amorphous InGaZnO4 of low density (4.75 g/cm³), O atom (bonded to 3 In and 1 Zn; 3.19 Å from the defect) at interstitial H (charge +1; as a hydroxyl; nearest metals In at 2.8 Å, In at 2.8 Å, Ga at 2.8 Å, In at 2.9 Å and Ga at 2.9 Å) by DFT-r2SCAN (remark: such values missed their lab check; a learned potential made the glass) => NQCC C_Q for ¹⁷O 2.48 MHz, quadrupolar asymmetry parameter ηQ 0.59